amorphous InGaO_x (In/Ga = 1/2), O atom (bonded to 1 In and 3 Ga; to 3 Ga without the defect; 2.55 Å from the defect) at an O vacancy (charge 0; the missing O was bonded to 1 In and 2 Ga; nearest metals Ga at 1.6 Å, In at 1.7 Å, Ga at 1.9 Å, Ga at 3.0 Å and Ga at 3.4 Å) / HSE06 on r²SCAN geometries (remark: such values missed their lab check; a learned potential made the glass) / ¹⁷O NMR quadrupolar coupling parameter C_Q 5.02 MHz
porous organosilicate glass (SiCOH) with two methyl groups to three Si (modelled as Si27C18O45H54), reaction Si-CH3 + CH3OH → Si-OCH3 + CH4 of one molecule with one Si-CH3 bond, at one 1.84 Å bond picked as typical, with the attacked Si bonded to 3 O and 1 C, and the leaving C to 3 H and 1 Si at angles of 109°, 111° and 112° to the bond / r²SCAN+rVV10 (remark: barely checked against measurements; the glass is a bond-switching model; probably about 0.2 eV too low, to judge by coupled cluster on molecules) / transition-state energy relative to the gas-phase molecule and pristine glass 1.65 eV / barrier height from the molecule's lowest-energy configuration adjacent to the bond 2.16 eV
diamond cubic Si (Fd-3m, No. 227), pair made of Pt at a substitutional site and Te at a substitutional site, charge +1, spin 1/2, about Cs symmetry, nucleus: Si with 4 Si at 2.34 to 2.36 Å, 5.92 Å from the atom with the most spin / r²SCAN on HSE06 geometries / net spin within the atom's Voronoi cell 0.016 electrons
amorphous In-Ga-Zn oxide (In:Ga:Zn = 1:3:6), O atom (bonded to 1 In, 1 Ga and 2 Zn; 2.64 Å from the defect) at an O vacancy holding two H (charge 0; as two H on metals; the missing O was bonded to 3 In and 1 Zn; nearest metals Zn at 2.3 Å, In at 2.3 Å, In at 2.4 Å, In at 2.5 Å and In at 3.0 Å) / LAK on r²SCAN geometries (remark: such values missed their lab check; a learned potential made the glass) / ¹⁷O NMR quadrupolar coupling parameter C_Q -1.30 MHz
amorphous GaZnO_x (Ga/Zn = 1/1), O atom (bonded to 1 Ga and 3 Zn; 3.13 Å from the defect) at an O vacancy (charge 0; the missing O was bonded to 1 Ga and 3 Zn; nearest metals Zn at 1.5 Å, Zn at 1.6 Å, Zn at 1.9 Å, Ga at 1.9 Å and Zn at 3.7 Å) / DFT (r2SCAN) (remark: such values missed their lab check; a learned potential made the glass) / ¹⁷O NMR quadrupolar coupling parameter C_Q 1.40 MHz / electric-field-gradient (EFG) asymmetry η 0.42
second intermediate in the aqueous cleavage of the Ge-Ge bond of Ge(OH)3-GeH3 (a cluster model of germanium) by HF2⁻ with NH4⁺, 3 further explicit waters, etchant at 1 mol/L, its parts already together, associative path; at this point: with the bond broken and a new group on the center / B3LYP-D4/C-PCM / r(Ge–Ge_leaving) 4.192 Å / new-bond length d(Ge–F) 1.761 Å / angle subtended at the central atom by the added group and the leaving group 85 deg
N diffusion into the Si/Ti-terminated TiSi(210) surface, axes b < c < a, 1.0 N atoms/nm², from its most stable site up to 2.15 Å deep to that 2.15 to 4.3 Å deep / BEEF-vdW + harmonic transition-state theory on rescaled rev-vdW-DF2 geometries and vibrations (remark: not checked against measurements) / log10 k (k in s⁻¹) at 200 °C -2.2 / log10 k (k in s⁻¹) at 300 °C 0.4 / log10 k (k in s⁻¹) at 400 °C 2.3
Ta4N3 (I4/mmm), Pt on N's site, vacancy-ordered rock-salt structure, the lowest of the inequivalent sites / DFT (r2SCAN) (remark: not checked against measurements; the ideal crystal is unstable in this method) / solution energy of Pt relative to bulk Pt and N2 6.74 eV
B4 ZnO, pair made of Na at the Zn position and a vacancy on the O sublattice, charge +1, C1 but nearly Cs symmetry / HSE06 at r²SCAN's lattice / average Na–O bond length over 3 bonds to the defect Na 2.167 Å
theta-Al2O3 (C2/m, No. 12), pair made of F at the O position and N at the O position, charge -1, spin 1/2, on the O site with 3 Al at a mean 1.83 Å and the O site with 4 Al at a mean 1.93 Å, about C1 symmetry, nucleus: Al with 3 O at 1.77 to 1.80 Å and 1 F at 1.82 Å, with the most spin / hybrid DFT (HSE06) (remark: this charge is never the stable one; the isotropic part lacks core polarization) / principal ²⁷Al hyperfine coupling of smallest magnitude 463 MHz / intermediate-magnitude principal value of the ²⁷Al hyperfine tensor 464 MHz / largest-magnitude principal component of A(²⁷Al) 535 MHz
3-atom Ta nanocluster on β-Si3N4(10-10) whose surface holds 4.5 NH2 and 4.5 NH per nm², lowest form found, unreacted with the surface / DFT (PBEsol) (remark: the same calculation in r2SCAN+rVV10 missed its lab check; rests on an intact structure that is metastable against reacting with the surface; the flat form isn't level) / island binding energy per atom with respect to well-separated adatoms (> 0 if bound) 3.19 eV / E/atom above the bulk metal 3.71 eV / Eb = (E_slab + n E_atom − E_cluster/slab)/n 5.22 eV
amorphous multicomponent oxide with In, Ga and Zn cations in a mole ratio of 2:1:1, O atom (bonded to 3 In and 1 Zn; 3.66 Å from the defect) at an O vacancy with one H 2.1 Å away (charge -1; as H on metal; the missing O was bonded to 2 In and 1 Ga; the metals nearest to the vacant site are Ga at 1.5 Å, In at 1.7 Å, In at 2.3 Å, Ga at 3.8 Å and In at 3.9 Å) / HSE06 on r²SCAN geometries (remark: such values missed their lab check; a learned potential made the glass; metals trap two of the electrons, and in HSE06 such forms are almost never as stable as charge +1; the sign means little, as η is near 1) / ¹⁷O NMR quadrupolar coupling parameter C_Q -3.11 MHz